Computed values

Formula, Case, Functional, Remark, Result
elemental silicon, "interstitial fluorine atom next to substitutional antimony, charge 0, C3v symmetry, local vibrational mode: the only one, mainly a stretch of Si-F", PBEsol at r2SCAN's lattice, -, "harmonic vibrational frequency (64-site supercell, single k-point) 511 cm^-1"
"In₂O₃(111) (bixbyite, hydroxylated, 3.4 bridging OH/nm²)", "band of the rock of CH3 bonded to Si (the highest in wavenumber of 3 such; 3 modes per cell) at the reacting site after the step O-H* + SiMe3(NMe2) → O-SiMe3* + HNMe2, 1.8 nm² cell", rev-vdW-DF2, such values missed their lab check in r2SCAN+rVV10; the product may have lower forms, harmonic vibrational frequency (intensity-weighted average) 831 cm^-1